Σ3 (55-1)/(117)[1-10] asymmetric tilt grain boundary in fcc Cu, T = 0 K, tension ⊥ GB, fixed transverse cell, 53-site bicrystal, min. width 2.5 Å, GB–GB distance 13 Å, E_cut = 450 eV; r²SCAN (remark: not checked against measurements; a rearranged structure's, as its atoms slid first; usually a few % past an instability); ideal tensile strength σ_max (peak normal stress) 14.8 GPa